DFT results

Task: estimate the GGA-PBEsol result for MgGaAlS3Se (space group Cm, no. 8).
Answer: calculated band gap 2.21 eV